Simulation summary

Calculations on HfTi3Si8 (space group C222) with DFT (PBEsol) yield a lattice parameter a of 8.284 Å, a unit-cell parameter b of 8.618 Å, a c lattice constant of 4.830 Å, a mass per unit volume of 5.266 g/cm³, a mean distance to the closest neighbouring atom of 2.541 Å and a shortest Hf–X distance (X in the first shell) of 2.628 Å. Calculations on NiCo2RuSi8 (space group Cm) (+1% axial strain in the [001] direction) with DFT (PBEsol) yield a lattice parameter a of 12.71 Å, a unit-cell parameter b of 3.773 Å, a c lattice constant of 6.728 Å, a mass per unit volume of 5.239 g/cm³, a mean distance to the closest neighbouring atom of 2.316 Å and a shortest Ru–X distance (X in the first shell) of 2.402 Å. Calculations on PtFe6Ge (space group P4/mmm) with DFT (PBE) yield a lattice parameter a of 3.765 Å, a c lattice constant of 7.035 Å, a mass per unit volume of 10.04 g/cm³, a mean distance to the closest neighbouring atom of 2.557 Å, a shortest Fe–X distance (X in the first shell) of 2.537 Å and a distance from Fe to its farthest first-shell neighbor of 2.662 Å. Calculations on V2TaNbO8 (space group C2/m) (-1.5% biaxial strain in the (100) plane) with DFT-LDA yield a lattice parameter a of 9.466 Å, a unit-cell parameter b of 5.788 Å, a c lattice constant of 4.573 Å, a mass per unit volume of 6.678 g/cm³, a mean distance to the closest neighbouring atom of 1.946 Å and a shortest O–X distance (X in the first shell) of 1.935 Å.